Simulation summary

Within PBEsol, Fe2Co4Si3Ge (space group Pmm2) is found to have a mean distance from Si to its 6 nearest neighbours of 2.372 Å.
W3SiO8 (space group C222, no. 21) was studied in PBEsol, where its mean distance from Si to its 6 nearest neighbours equals 1.792 Å.
Within r2SCAN, Ni6TiSi3Ge (space group Amm2, no. 38) is found to have a mean distance from Si to its 6 nearest neighbours of 2.299 Å.
SiO2 (space group C2/m, no. 12) was studied in r2SCAN, where its mean distance from Si to its 6 nearest neighbours equals 1.781 Å.
ordered Ni3Si3.5Ge0.5 (space group Pm, no. 6) was studied in r2SCAN, where its mean distance from Si to its 6 nearest neighbours equals 2.389 Å and its mean distance from Ge to its 6 nearest neighbours equals 2.414 Å.
Within PBEsol, FeCo2SiGe (space group Pmma) is found to have a mean distance from Si to its 6 nearest neighbours of 2.400 Å.
ordered Pt3Si0.25Ge0.75 (space group Cm, no. 8) was studied in r2SCAN, where its mean distance from Si to its 6 nearest neighbours equals 2.446 Å and its mean distance from Ge to its 6 nearest neighbours equals 2.514 Å.